| Crystal | System | Method | Remark | Result |
|---|---|---|---|---|
| dehydrated amorphous SiO<sub>2</sub> with strained, exposed Si sites and 1.4 free OH/nm² | C atom (in C5H13AlO; bonded to 3 H and Al; one of 2 alike) of reacted AlMe2(OiPr) (inserted into a surface Si-O bond), coverage 0.69 per nm² | r2SCAN ΔSCF on r2SCAN+rVV10 geometries | its lab check passed, but had no case like this; one small patch, and a learned potential made the glass; the surface is metastable, as it has a lower form; other products may be lower | core-level C 1s binding energy (from the vacuum level of the adsorbate-free surface, calibrated to one measured line) 288.99 eV |
| Ru(0001)-p(2×2)-O (θ = 1/4, hcp sites) | C atom (bonded to H, 2 C and Hf; one of 5 alike) of intact adsorbed HfCp(NMe2)3, coverage 0.99 per nm² | RPBE ΔSCF on r2SCAN+rVV10 geometries | its lab check passed, but had no case like this | core-level C 1s binding energy (from the Fermi level, calibrated to one measured line) 284.56 eV |